Task: estimate the r²SCAN result for the (110) surface of Ti4PdS8 in I-4m2 (9.9 Å film).
Answer: average nearest-neighbor distance 2.353 Å, vertical distance between the film's topmost and bottommost nuclei 7.994 Å and shortest nearest-neighbor distance 2.262 Å

Task: estimate the HSE result for a neutral Rb-on-Au antisite (Rb_Au) in RbMgAuTe2 in C2/m, #12 (cell size N_atoms = 30).
Answer: theoretical largest energy gap near the Fermi level 2.520 eV and theoretical electronic gap between occupied and empty levels 2.520 eV

Q: What does r²SCAN+rVV10 give for cubic Pt3Al(311) surface (5.8 Å thin film) (remark: doubtful: the cells may differ in a second way, such as a distortion that only some of them made, so their differences needn't come from the stated change)?
A: The γ_surf is 2.38 J/m^2.

Task: estimate the AM05 result for a neutral Pb-on-Co antisite (Pb_Co) in PbCo2F6 in P-31m, #162 (cell size N_atoms = 27).
Answer: total magnetic moment per cell 15 μ_B and maximum local spin moment 2.635 μ_B

Task: estimate the r²SCAN result for the (10-10) surface of CrIr2Pd in R-3m (7.7 Å film).
Answer: average DOS within approximately ±0.2 eV of the Fermi level 0.918 states/eV per atom

Task: estimate the GGA-PBEsol result for Ca2Ir2Ga in Immm.
Answer: volume per atom 19.9 Å³ per atom

Q: What does r²SCAN give for As substituting for Sb in GaAlSb2 in C222 (1 in 16) (remark: doubtful: the cells may differ in a second way, such as a distortion that only some of them made, so their differences needn't come from the stated change)?
A: The average DOS within approximately ±0.4 eV of the Fermi level is 0.340 states/eV per atom.

Task: estimate the HISS+SOC result for a (001)-oriented slab of ordered Sc0.6Ga0.4N (~8 Å slab cut parallel to the {110} planes of the cubic parent structure).
Answer: theoretical electronic band gap 1.38 eV

Q: What does LDA give for Cs-site Rb (Rb_Cs) (site 1 of 2) in Cs3ReO4 in I-42m, #121 (on 1 of 12 sublattice sites) (remark: doubtful: it includes the strain energy of another functional's geometry)?
A: The substitution energy is 0.15 eV.

Task: estimate the TPSS result for YScTa2Ir4Sb2P2 in Pm, #6 (remark: doubtful: it includes the strain energy of another functional's geometry).
Answer: E_mix (ref. YScTa2Ir4Sb4 and YScTa2Ir4P4, both Pm) 35.10 meV atom⁻¹

Q: What does HSE give for Ba3Zn4Ge2 in C2/m, #12?
A: The average DOS within approximately ±0.4 eV of the Fermi level is 0.460 states/eV per atom.

Q: What does GGA-PBEsol give for a (100) film of FeIr2Rh (about 8 Å thick ({110} on the underlying tetragonal axes), with Ru for the outermost Fe)?
A: The magnetic moment is 0.29 μB per atom.